First-principles data

Task: estimate the HSE06 result for YIn$_2$ScN$_4$ (Pm).
Answer: volume 15.7 Å³ per atom

Task: estimate the MACE-MPA-0 (machine-learned potential) result for SrPb$_2$SnO (P4/mmm) (same cell size and shape as Ba$_2$SrSnO).
Answer: lowest zone-center optical phonon frequency (negative if imaginary) -223.5 cm^-1

Task: estimate the HSE06+D3(BJ) result for Bi2OSeCl2 (Cm).
Answer: volume 23.8 Å³ per atom

Q: What does r2SCAN give for BaSrSn (F$\bar{4}$3m)?
A: The bulk modulus B is 24 GPa.